Simulation summary

Compound  Symmetry  System  Method  Remark  Result
monoclinic ZrO2  P21/c  Cl on O's site next to Sc on Zr's site, charge +1, spin 1/2, on the O site with 3 Zr at a mean 2.09 Å, about C1 symmetry, nucleus: Zr with 7 O at 2.04 to 2.27 Å, 2.18 Å from the atom with the most spin  PBEsol on HSE06 geometries  this charge is never the stable one; the isotropic part lacks core polarization  ⁹¹Zr dipolar hyperfine term T (A∥ = a_iso + 2T) 0.40 MHz
monoclinic HfO2  P21/c  interstitial Ag, charge +2, spin 1/2, about Ci symmetry, nucleus: O with 3 Hf at 2.02 to 2.13 Å, 4.68 Å from the atom with the most spin, mean of 2 alike  HSE  -  Fermi contact hyperfine coupling a_iso of ¹⁷O -1.52 MHz; ¹⁷O dipolar hyperfine coupling T (A∥ = a_iso + 2T) -1.09 MHz; C_Q(¹⁷O) -0.81 MHz; quadrupolar asymmetry parameter η_Q 0.64; integrated spin magnetization in the atom's Voronoi volume 0.006 electrons; atomic p spin population ρ_p (PAW sphere) 0.005 electrons
wurtzite GaN  P6_3mc  (F_i–Sc_Ga) defect complex, total spin moment of 1 μB in the 0 charge state and 0 μB in the -1 charge state  HISS  one charge is never the lowest (negative U); this method missed its lab check  charge-state transition level (0/-) referenced to the VBM 0.92 eV; charge-state transition level (0/-) under the CBM 3.14 eV
Si0.5Ge0.5(100)(2×1) surface with one chlorine atom bonded to each end of every dimer  -  C atom (bonded to 3 H and N; C-N 1.49 Å; one of 2 alike) of intact adsorbed Hf(NMe2)4, adsorbate coverage of 0.82 per nm²  HSE06 ΔSCF on r2SCAN+rVV10 geometries  not checked against measurements; one random arrangement of the alloy; at best metastable, as a reacted form is lower  core-level shift of C 1s, referenced to C bonded to 3 H and N in isolated Hf(NMe2)4, mean of 8 such atoms 0.18 eV
zinc-blende GaP  -  Rh_Ga, Δμ_i = 0 for all elements, relative to the elemental phases  HSE  a hybrid suits this metal reservoir poorly; not checked against measurements  formation energy (E_F = E_g/2) 1.42 eV; q minimizing the formation energy E_f(q) at E_F = E_g/2 above the VBM 0.00 e; formation energy at the VBM for charge state +1 1.01 eV; formation energy at the VBM for charge state 0 1.42 eV; formation energy at the VBM for charge state -1 2.64 eV; formation energy at the VBM for charge state -2 4.24 eV
α-cristobalite SiO2(101) with 4.9 single silanols per nm²  -  O atom (in H5O3Si2; bonded to O and Si; accepting an H bond from O) of the adsorbed product of the step O-SiH2(SiH3)* + O3 → O-SiH(SiH3)(OOOH)* (earlier: Si3H8 binds at O-H and loses SiH3 as SiH4), coverage 0.61 per nm²  HSE06 ΔSCF on r2SCAN+rVV10 geometries  not checked against measurements; the product may have lower forms; less sure, as electrons probably drifted into a level that the hole pulls down  chemical shift ΔE_b of the oxygen 1s binding energy relative to oxygen bonded to oxygen in O3 vapour -3.12 eV
Si30B8O72 model of borosilicate glass with four B for every 15 Si  -  one H2O molecule, at one cell's bottleneck, in a ring of 6 Si, 4 B and 10 O atoms, centred 1.55 Å from the nearest atom of the undisturbed glass, closest contact H to O 1.86 Å  rev-vdW-DF2 on r2SCAN+rVV10 geometries  not checked against measurements; the glass is a bond-switching model; a lower path may be missing  overall permeation barrier along the optimal minimum-energy path (MEP) through the glass, referenced to the isolated gas species 0.29 eV; diffusion barrier (highest point on the lowest-barrier path through the glass, relative to the lowest-energy site) 1.08 eV
Ni2Si  Pnma  aluminum impurity atoms dissolved, chemical-potential range limited by precipitation of the pure elements or by vacancies forming spontaneously, without other compounds as competing phases  optB86b-vdW on r2SCAN geometries  not checked against measurements  activation energy for interstitial diffusion at equilibrium under Ni-rich conditions, referenced to the most stable site 5.68 eV; activation energy for interstitial diffusion at equilibrium under Si-rich conditions, referenced to the most stable site 4.07 eV
H-covered diamond(111) at 1 monolayer (H : top C = 1:1)  -  etch step (*C)3CH + H2O(g) → (*C)2CH(OH) + *CH (H2O breaking the C-C back bond), 0.88 nm² supercell  transition-state theory on HSE06-D3(BJ)//r2SCAN+rVV10 with a ωB97M-V cluster correction  r2SCAN+rVV10 missed its lab check on barriers  common logarithm of the rate in s⁻¹ per empty site for crossing the barrier from the gas at 1 Torr and 25 °C -110.5; common logarithm of the rate in s⁻¹ per empty site for crossing the barrier from the gas at 1 Torr and 250 °C -61.8; common logarithm of the rate in s⁻¹ per empty site for crossing the barrier from the gas at 1 Torr and 600 °C -35.7; common logarithm of the rate coefficient in s⁻¹ for crossing the barrier from the adsorbed state at 25 °C -104.8
a-InGaO (In:Ga = 3:1)  -  O atom (neighbours Ga at 1.90 Å (which has 5 O), In at 2.06 Å (5 O), In at 2.12 Å (6 O); 2.75 Å from the defect) at interstitial H (charge -1; as H on metal; nearest metals In at 1.8 Å, In at 2.0 Å, Ga at 2.9 Å, In at 3.1 Å and In at 3.3 Å)  r²SCAN  such values missed their lab check; a learned potential made the glass; usually not the lowest form at this charge  ¹⁷O C_Q 4.18 MHz; η_Q 0.73
α-Ga2O3 (R-3c) with a 6.25% W fraction on the Ga sublattice (2.6×10²¹ cm⁻³)  -  periodically repeated neutral dopants, lattice constants fixed at the undoped r2SCAN values, no SOC  TASK on r2SCAN geometries  not checked against measurements; other states lie between the host-like edges  theoretical energy gap change due to doping, between the band edges of host character 0.242 eV
decomposition of adsorbed RhCl(CO) to adsorbed RhCl and adsorbed CO on Rh(211) with 15.0 preadsorbed O atoms per nm²  -  1.07 nm² surface supercell  optB88-vdW//rev-vdW-DF2  the same calculation in rev-vdW-DF2 missed its lab check on clean surfaces' barriers; the search may have missed a lower arrangement of the layer; it binds differently on the clean surface  change in transition-state energy from the clean surface, with both energies relative to the gas 3.47 eV
SiHCl3* → SiHCl2* + Cl* on the Si-terminated NiSi2(111) surface with 1.7 PF3/nm² preadsorbed  -  1.15 nm² surface supercell  harmonic transition-state theory on RPBE//rev-vdW-DF2  an adsorbed state may be short-lived; DFT didn't follow the whole path  log10(k_rev/s⁻¹) at 300 °C, per site at unit coverages -2.6
dissociation of adsorbed CH3CHCH3 into CH3CCH3* and H* on Al-terminated NiAl(100)  -  -  harmonic transition-state theory on optB88-vdW//rev-vdW-DF2  the same calculation in rev-vdW-DF2 missed its lab check on barriers  lg(k_fwd/s⁻¹) at 200 °C 2.2; lg(k_fwd/s⁻¹) at 300 °C 4.1; lg(k_fwd/s⁻¹) at 400 °C 5.5; log10(k_rev/s⁻¹) at 300 °C, per site at unit coverages 3.1
pristine Ru(0001)  -  one impact of a neutral 5 eV H atom, normal incidence, impact parameters 0.77 Å to top-layer Ru and 1.30 Å to Ru at depth 2.0 Å, slab at 0 K, depth measured from the topmost host atom, positive inward  r2SCAN molecular dynamics  one trajectory, not a mean; leaves out the loss to the electrons, which may be larger  kinetic energy of the projectile at t = 0.3 fs 5.47 eV; kinetic energy of the projectile at t = 2.1 fs 6.68 eV; kinetic energy of the projectile at t = 3.8 fs 7.55 eV; kinetic energy of the projectile at t = 6 fs 2.93 eV; kinetic energy of the projectile at t = 8.1 fs 7.06 eV; kinetic energy of the projectile at t = 9.8 fs 6.43 eV
Al2O3/Ge(001)  -  Ge atom (bonded to 1 N at 1.92 Å and 3 Ge at 2.49 to 2.57 Å; bonded to the added N; 1.8 Å into the Ge from the interface) at a Ge dangling bond (backed by three Ge) with N in place of the Ge (charge -2; 1.2 Å into the Ge from the interface) in a stack  r2SCAN ΔSCF on HSE06 geometries  atoms' shifts narrowly missed their lab check; one small model of the interface  E_B(Ge 2p, with defect) − E_B(Ge 2p, same atom without defect) -0.35 eV
amorphous 2:3:1 indium-gallium-zinc oxide  -  Ga atom (bonded to 4 O; 3.88 Å from the defect) at an O vacancy (charge 0; the missing O was bonded to 1 In and 2 Ga; nearest metals Ga at 1.6 Å, In at 1.7 Å, Ga at 2.2 Å, Zn at 2.9 Å and In at 3.1 Å)  r²SCAN  not checked against measurements; a learned potential made the glass; with the core hole its sign may differ  ΔE_B(Ga 1s, initial state) with respect to the pristine-film Ga average 0.22 eV; Ga 1s BE shift (initial state only, same atom, defective minus pristine) 0.01 eV
rutile GeO2  P4_2/mnm  Pd_Ge, total spin moment of 0 μB in the 0 charge state and 1 μB in the -1 charge state  r²SCAN  this method missed its lab check  charge-state transition level (0/-) referenced to the VBM 2.22 eV; charge-state transition level (0/-) under the CBM 0.28 eV
Re  P6_3/mmc  freestanding 2.95-nm-thick (10-11)-oriented thin film, conduction along [11-2-3] at 300 K, 28 layers of atoms, each face ending in Re and cut 0.35 Å above the layer beneath  PBEsol on rescaled r2SCAN geometries  not checked against measurements  conductance per unit width in the ballistic limit 26.3 G₀/nm; ballistic conductance per unit area 0.695 ×10¹⁵ S/m²; area-normalized ballistic conductance relative to bulk 0.487; relative conductivity σ/σ_bulk (constant-τ approximation, same τ for both) 0.270
the reaction Sc(acac)3* → Sc(CH3C(O)CHC(CH2)O)(acac)2* + H* on Al/Sc-terminated Al3Sc(111) precovered with 15.3 Al per nm²  -  2.03 nm² cell, acac: acetylacetonate  rev-vdW-DF2  the surface itself rearranges; the layer rearranges into a higher form than its reference, and a lower one may exist  stretched C-H bond length in the TS geometry (bond breaking) 1.52 Å; absolute value of the transition-state imaginary frequency, frozen slab 1140 cm⁻¹; ΔZPE‡ (forward) -0.20 eV
amorphous In-Ga oxide (In:Ga = 1:2)  -  O atom (bonded to 1 In and 2 Ga; to 2 In and 2 Ga without the defect; 2.40 Å from the defect) at interstitial H (charge -1; as H on metal; nearest metals In at 1.7 Å, In at 2.3 Å, Ga at 3.0 Å, In at 3.1 Å and Ga at 3.1 Å)  r²SCAN  such values missed their lab check; a learned potential made the glass; usually not the lowest form at this charge  ¹⁷O C_Q -3.26 MHz; η_Q 0.86
amorphous 1:2:1 indium-gallium-zinc oxide  -  Ga atom (bonded to 4 O at 1.82 to 1.92 Å), pristine, quenched model 5  r2SCAN with semicore states  such values missed their lab check; a learned potential made the glass  C_Q(⁷¹Ga) 24.5 MHz
amorphous In-Ga-Zn oxide (In:Ga:Zn = 3:2:1)  -  O atom (bonded to 1 In and 2 Ga; 2.81 Å from the defect) at an O vacancy with one H 2.8 Å away (charge -1; as H on metal; the missing O was bonded to 4 In; the metals nearest to the vacant site are In at 1.7 Å, In at 2.0 Å, In at 2.2 Å, In at 2.4 Å and Ga at 3.4 Å)  HSE06 on r2SCAN geometries  such values missed their lab check; a learned potential made the glass; it may ionize in a larger cell; metals trap two of the electrons, and in HSE06 such forms are almost never as stable as charge +1  ¹⁷O C_Q 5.13 MHz
bare anatase TiO2(101)  -  reaction Ti(CH3COO)* + CH3COOH(g) → Ti(CH3COO)2* + H* (on O) at a top Ti atom (originally bonded to 5 O), 1.55 nm² cell  ωB97M-V//r2SCAN+rVV10  not checked against measurements; a state may be metastable  energy of reaction for ligand uptake -1.14 eV
CH2CH2I(ads) on Ir(111) precovered with cyclopentadienyl (Cp) groups at 1.9 per nm²  -  1.61 nm² surface supercell  rev-vdW-DF2  this method missed its lab check on clean surfaces; the layer has a lower arrangement that the search missed; the clean surface's cell may differ in width  change in adsorption energy relative to the clean surface (positive = weaker binding) 0.24 eV
SiH2Cl2* → SiH2Cl* + Cl* on Si-terminated PtSi(011) (b < a < c) with 15.8 Si nm⁻² preadsorbed  -  1.58 nm² surface supercell  r2SCAN+rVV10//rev-vdW-DF2  the same calculation in rev-vdW-DF2 missed its lab check on clean surfaces' barriers; the search may have missed a lower arrangement of the layer; it binds differently on the clean surface  change in transition-state energy from the clean surface, with both energies relative to the gas 0.16 eV
CH3CH(CH3)OH* → CH3CH(CH2)OH* + H* reaction on toluene-precovered (1.1 toluene/nm²) Mo(110)  -  1.75 nm² surface supercell  r2SCAN+rVV10//rev-vdW-DF2  the same calculation in rev-vdW-DF2 missed its lab check on clean surfaces' barriers  activation energy from the adsorbed reactant 0.78 eV
Ge- and Ce-codoped o-Hf0.5Zr0.5O2 (Pca2₁), Ge at 6.25% and Ce at 6.25% of the cation sublattice  -  unstressed, one Hf14Zr14Ge2Ce2O64 SQS, uniform polarization inversion, SA-type oxygen displacement across the cation planes, Pbcm structure on the path  r2SCAN+rVV10  not checked against measurements  transition-state energy for polarization switching, relative to the initial polar state 145.7 meV per formula unit; energy difference between the reversed and initial states at fixed dopant positions -5.8 meV per formula unit; spontaneous polarization P_s (half the switched charge along c) 77.2 μC/cm2
bare α-Al2O3(0001)  -  band of the antisymmetric C-H stretch of CH3 bonded to Si (5 modes per cell) at the reacting site after the step SiMe3Cl → SiMe3* + Cl*, 1.4 nm² cell  r2SCAN+rVV10  other bonds also changed, which the equation doesn't show; the product may have lower forms  average interatomic distance in the bonds that stretch 1.093 Å; longitudinal interatomic force constant (Cartesian IFC) of the bond 30.5 eV/Å²
beta-Si3N4  P63/m  Hf on Si's site next to Si on N's site, charge 0, spin 1/2, on the N site with 3 Si at a mean 1.74 Å, about C1 symmetry  PBEsol on HSE06 geometries  -  total spin-up minus spin-down population of the Hf atoms 0.18 electrons; total spin-up minus spin-down population of the N atoms 0.26 electrons; total spin-up minus spin-down population of the Si atoms 0.55 electrons
H12Si108 model of a-Si:H with 10% H  -  reaction Si-Si + CH3OH → Si-OCH3 + H-Si of one molecule with one Si-Si bond, at one typical 2.29 Å bond, attacked Si bonded to 2 H and 2 Si, leaving Si bonded to 4 Si at 101°, 103° and 132° to the bond  r2SCAN on r2SCAN+rVV10 geometries  not checked against measurements; a learned potential made the glass; some cells of the glass have a lower form  relative energy ΔE of the reactant complex (free gas + empty glass = 0) 1.33 eV
gaseous Ni(MeCp)2  -  name: bis(methylcyclopentadienyl)nickel  G0W0@ωB97X-D3(BJ)//ωB97X-D3(BJ)  not checked against measurements  ionization energy of occupied level 7, counted from the highest, degenerate levels grouped 9.9 eV; ionization energy of occupied level 8, counted from the highest, degenerate levels grouped 10.3 eV; ionization energy of occupied level 9, counted from the highest, degenerate levels grouped 11.7 eV; ionization energy of occupied level 10, counted from the highest, degenerate levels grouped 12.1 eV; ionization energy of occupied level 11, counted from the highest, degenerate levels grouped 12.2 eV; ionization energy of occupied level 12, counted from the highest, degenerate levels grouped 12.3 eV